Calculations on SnO (Cmce, No. 64) with r2SCAN+rVV10 yield a field gradient Vzz (Sn) of -29.2 ×10²¹ V/m², a field gradient's asymmetry (Sn) of 0.15, a field gradient Vzz (O) of 2.23 ×10²¹ V/m², a field gradient's asymmetry (O) of 0.02, a quadrupole coupling size (O) of 1.38 MHz and a highest NQR line (O) of 0.414 MHz.